Task: estimate the PET-OMat-S (machine-learned potential) result for Cs2PbCl4 [C2/m].
Answer: average volume per atom 37 Å³/atom

Task: estimate the MACE-MPA-0 (machine-learned potential) result for hexagonal Co7Ag [P-6m2, No. 187] (under uniaxial strain of +1.2% in the [11-20] direction).
Answer: average volume per atom 12 Å³/atom